Computed values

MgV3O6 (P1) by r2SCAN+U -> electron effective mass mn* (density of states) 3.9 m0, 300 K effective density of conduction-band states NC 2e+20 per cm³, splitting between the lowest CB and the next like-spin CB 0.42 eV, separation between Ec↑ and Ec↓ 1.07 eV, hole effective mass 4.6 m0, effective hole mass for density of states calculations 5.6 m0
AuCoNa4O5 (Cmcm) by r2SCAN+U -> electron effective mass mn* (density of states) 16 m0, 300 K effective density of conduction-band states NC 1.5e+21 per cm³, splitting between the lowest CB and the next like-spin CB 0.00 eV, hole effective mass 7.9 m0, effective hole mass for density of states calculations 15 m0, effective DOS Nv (T = 300 K) 1.5e+21 per cm³
Ru2CaSr3O9 (P2_1/c) by r2SCAN -> electron effective mass mn* (density of states) 5.1 m0, 300 K effective density of conduction-band states NC 2.9e+20 per cm³, splitting between the lowest CB and the next like-spin CB 0.00 eV, hole effective mass 5.1 m0, effective hole mass for density of states calculations 7.2 m0, effective DOS Nv (T = 300 K) 4.9e+20 per cm³
NpFr2O2Br4 (P2_1/c) by r2SCAN+rVV10 -> electron effective mass mn* (density of states) 26 m0, 300 K effective density of conduction-band states NC 3.4e+21 per cm³, splitting between the lowest CB and the next like-spin CB 0.00 eV, effective hole mass for density of states calculations 25 m0, effective DOS Nv (T = 300 K) 3.2e+21 per cm³, splitting between the top valence band and the next same-spin band 0.35 eV
HgAl2S4 (Fd-3m) by r2SCAN -> electron effective mass mn* (density of states) 0.16 m0, 300 K effective density of conduction-band states NC 1.6e+18 per cm³, spacing of the two lowest CBs 0.37 eV, hole effective mass 0.70 m0, effective hole mass for density of states calculations 4.7 m0, effective DOS Nv (T = 300 K) 2.5e+20 per cm³
Cs2BiInBr6 (P21/c) by r2SCAN+rVV10 -> electron effective mass mn* (density of states) 0.50 m0, 300 K effective density of conduction-band states NC 8.8e+18 per cm³, spacing of the two lowest CBs 0.02 eV, hole effective mass 0.18 m0, effective hole mass for density of states calculations 0.17 m0, effective DOS Nv (T = 300 K) 1.7e+18 per cm³
MnZn2Tl3F9 (P-3m1) by r2SCAN+U -> electron effective mass mn* (density of states) 1.1 m0, 300 K effective density of conduction-band states NC 3e+19 per cm³, splitting between the lowest CB and the next like-spin CB 0.57 eV, hole effective mass 2.6 m0, effective hole mass for density of states calculations 4.2 m0, effective DOS Nv (T = 300 K) 2.1e+20 per cm³
HfKSe2F (P2_1/m) by r2SCAN+rVV10 -> electron effective mass mn* (density of states) 2.7 m0, 300 K effective density of conduction-band states NC 1.1e+20 per cm³, spacing of the two lowest CBs 0.37 eV, hole effective mass 0.43 m0, effective hole mass for density of states calculations 1.8 m0, effective DOS Nv (T = 300 K) 6e+19 per cm³
Li3RbSe2 (C2/m) by r2SCAN -> electron effective mass mn* (density of states) 0.31 m0, 300 K effective density of conduction-band states NC 4.4e+18 per cm³, spacing of the two lowest CBs 1.02 eV, hole effective mass 1.6 m0, effective hole mass for density of states calculations 5.3 m0, effective DOS Nv (T = 300 K) 3e+20 per cm³
Sb2S3 (C2/m) by r2SCAN+rVV10 -> electron effective mass mn* (density of states) 0.85 m0, 300 K effective density of conduction-band states NC 2e+19 per cm³, spacing of the two lowest CBs 0.16 eV, hole effective mass 1.7 m0, effective hole mass for density of states calculations 4.3 m0, effective DOS Nv (T = 300 K) 2.3e+20 per cm³
Ga4La2O9 (Pbam) by r2SCAN -> electron effective mass mn* (density of states) 0.39 m0, 300 K effective density of conduction-band states NC 6.1e+18 per cm³, spacing of the two lowest CBs 0.71 eV, hole effective mass 14 m0, effective hole mass for density of states calculations 17 m0, effective DOS Nv (T = 300 K) 1.8e+21 per cm³
AmFe2CaO6 (P2_1) by r2SCAN+U -> electron effective mass mn* (density of states) 28 m0, 300 K effective density of conduction-band states NC 3.7e+21 per cm³, splitting between the lowest CB and the next like-spin CB 0.01 eV, hole effective mass 11 m0, effective hole mass for density of states calculations 15 m0, effective DOS Nv (T = 300 K) 1.5e+21 per cm³
Zn2AgF5 (Cmcm) by r2SCAN -> electron effective mass mn* (density of states) 0.47 m0, 300 K effective density of conduction-band states NC 8.1e+18 per cm³, spacing of the two lowest CBs 1.61 eV, hole effective mass 4.2 m0, effective hole mass for density of states calculations 11 m0, effective DOS Nv (T = 300 K) 9.5e+20 per cm³
Hg3(AsO4)Cl (P213) by r2SCAN -> electron effective mass mn* (density of states) 3.4 m0, 300 K effective density of conduction-band states NC 1.5e+20 per cm³, spacing of the two lowest CBs 0.00 eV, hole effective mass 5.8 m0, effective hole mass for density of states calculations 9.7 m0, effective DOS Nv (T = 300 K) 7.6e+20 per cm³
In4TlI5 (R-3m) by r2SCAN+rVV10 -> electron effective mass mn* (density of states) 0.61 m0, 300 K effective density of conduction-band states NC 1.2e+19 per cm³, spacing of the two lowest CBs 0.53 eV, hole effective mass 0.29 m0, effective hole mass for density of states calculations 0.69 m0, effective DOS Nv (T = 300 K) 1.4e+19 per cm³
TiCdNa2O4 (I-4) by r2SCAN -> electron effective mass mn* (density of states) 0.66 m0, 300 K effective density of conduction-band states NC 1.3e+19 per cm³, spacing of the two lowest CBs 2.02 eV, hole effective mass 4.9 m0, effective hole mass for density of states calculations 8.5 m0, effective DOS Nv (T = 300 K) 6.2e+20 per cm³
SmLa2Na3S6 (C2/m) by r2SCAN+rVV10 -> electron effective mass mn* (density of states) 1.4 m0, 300 K effective density of conduction-band states NC 4.2e+19 per cm³, spacing of the two lowest CBs 0.32 eV, hole effective mass 1.6 m0, effective hole mass for density of states calculations 4.8 m0, effective DOS Nv (T = 300 K) 2.6e+20 per cm³
C13H20BNO2 (P-1) by r2SCAN+rVV10 -> electron effective mass mn* (density of states) 7.1 m0, 300 K effective density of conduction-band states NC 4.8e+20 per cm³, spacing of the two lowest CBs 0.04 eV, hole effective mass 13 m0, effective hole mass for density of states calculations 11 m0, effective DOS Nv (T = 300 K) 8.8e+20 per cm³
KHI (R3m) by r2SCAN+rVV10 -> electron effective mass mn* (density of states) 0.67 m0, 300 K effective density of conduction-band states NC 1.4e+19 per cm³, spacing of the two lowest CBs 0.75 eV, hole effective mass 2.3 m0, effective hole mass for density of states calculations 4.2 m0, effective DOS Nv (T = 300 K) 2.1e+20 per cm³
CoMgSr3O6 (C2/c) by r2SCAN+U -> electron effective mass mn* (density of states) 7.2 m0, 300 K effective density of conduction-band states NC 4.8e+20 per cm³, splitting between the lowest CB and the next like-spin CB 0.00 eV, separation between Ec↑ and Ec↓ 0.27 eV, hole effective mass 5.0 m0, effective hole mass for density of states calculations 3.6 m0
TlNpSn2Cl8 (P-1) by r2SCAN+rVV10 -> electron effective mass mn* (density of states) 8.1 m0, 300 K effective density of conduction-band states NC 5.8e+20 per cm³, splitting between the lowest CB and the next like-spin CB 0.01 eV, separation between Ec↑ and Ec↓ 0.26 eV, hole effective mass 35 m0, effective hole mass for density of states calculations 10 m0
AmNaCs2F6 (Fm-3m) by r2SCAN -> electron effective mass mn* (density of states) 11 m0, 300 K effective density of conduction-band states NC 9.2e+20 per cm³, splitting between the lowest CB and the next like-spin CB 2.56 eV, separation between Ec↑ and Ec↓ 2.58 eV, effective hole mass for density of states calculations 34 m0, effective DOS Nv (T = 300 K) 5e+21 per cm³
RbNa3Be4Cl12 (R32) by r2SCAN+rVV10 -> electron effective mass mn* (density of states) 0.46 m0, 300 K effective density of conduction-band states NC 7.8e+18 per cm³, spacing of the two lowest CBs 0.73 eV, effective hole mass for density of states calculations 12 m0, effective DOS Nv (T = 300 K) 1.1e+21 per cm³, E(VB) − E(VB−1) 0.11 eV
C14H22O8P2S2 (P-1) by r2SCAN+rVV10 -> electron effective mass mn* (density of states) 12 m0, 300 K effective density of conduction-band states NC 1e+21 per cm³, spacing of the two lowest CBs 0.99 eV, hole effective mass 4.0 m0, effective hole mass for density of states calculations 5.6 m0, effective DOS Nv (T = 300 K) 3.4e+20 per cm³